## In1 Lu1 V1 (Fmm2, no. 42), biaxial ε<sub>∥</sub> = -1.5%, (010) plane
DFT-PBEsol results
longest distance from Lu to its first shell of neighbours: 3.536 Å
strain normal to the (010) plane: 0.886 %

## Lu2 Nb1 O8 Ta1 (P2, no. 3), -2.25% strain applied along the [100] axis
DFT-PBE results
longest distance from Lu to its first shell of neighbours: 3.042 Å
mean transverse strain: 2.993 %

## La2 Lu1 O6 Y1 (Pm, no. 6), biaxial ε<sub>∥</sub> = -1.6%, (100) plane
DFT-PBE results
longest distance from Lu to its first shell of neighbours: 2.659 Å
strain normal to the (100) plane: 1.776 %

## Lu1 O3 Y1 (P3m1, no. 156), uniaxial [11-20] strain of +1%, laterally clamped
DFT-PBEsol results
remark: doubtful
longest distance from Lu to its first shell of neighbours: 2.214 Å